Computed values

intermetallic Li2PdIn in F-43m
functional: r2SCAN+rVV10
magnetic moment: 0.00 μB per atom

manganese iron chloride MnFe2Cl8 in C2/m
functional: r2SCAN+U+rVV10
remark: the magnetic order is undecided
magnetic moment: 0.00 μB per atom

iridium boride Ir3B2 in Fdd2
functional: r2SCAN
magnetic moment: 0.00 μB per atom

intermetallic CaOs2Al10 in Cmcm
functional: r2SCAN
magnetic moment: 0.00 μB per atom

calcium zirconium manganese silicide CaZrMn4Si4 in P4/mmm
functional: r2SCAN
magnetic moment: 0.00 μB per atom

Sr3YIr8 in P-4m2
functional: r2SCAN
magnetic moment: 0.00 μB per atom

SnSb2Te3 in P-3m1
functional: r2SCAN
magnetic moment: 0.00 μB per atom

zirconium vanadium oxide ZrVO4 in P2/c
functional: r2SCAN+U
magnetic moment: 0.00 μB per atom

In2SiO5 in Pnnm
functional: PBE0
magnetic moment: 0.00 μB per atom

MgCaLiSiN3 in C2/m
functional: r2SCAN
magnetic moment: 0.00 μB per atom

intermetallic Ti3NbAl2 in P-3m1
functional: r2SCAN+rVV10
magnetic moment: 0.00 μB per atom

In8SbAs7 in F-43m
functional: r2SCAN
magnetic moment: 0.00 μB per atom

alpha-calcium zinc phosphate
functional: r2SCAN
magnetic moment: 0.00 μB per atom

Cu2B2TeS3 in C2
functional: r2SCAN
magnetic moment: 0.00 μB per atom

La2C2Se in C2/c
functional: HSE06
magnetic moment: 0.00 μB per atom

sodium palladium selenide Na2PdSe2 in Cmc21
functional: r2SCAN
magnetic moment: 0.00 μB per atom

intermetallic CeNiIn in P-62m
functional: r2SCAN
remark: the magnetic order is undecided
magnetic moment: 0.22 μB per atom

Mg2PbN in P63/mmc
functional: r2SCAN
magnetic moment: 0.00 μB per atom

Ruddlesden–Popper Ti2Sr3O7 in I4/mmm
functional: r2SCAN
magnetic moment: 0.00 μB per atom

orthorhombic aluminium molybdate
functional: r2SCAN+U
magnetic moment: 0.00 μB per atom

intermetallic Nb2Cr3Al in R-3m
functional: r2SCAN
magnetic moment: 0.00 μB per atom

potassium barium orthophosphate in Pnma
functional: r2SCAN
magnetic moment: 0.00 μB per atom

Hf2CN4 in P-3m1
functional: HSE06
magnetic moment: 0.00 μB per atom

magnesium titanium nitride Mg4TiN4 in P-1
functional: r2SCAN
magnetic moment: 0.00 μB per atom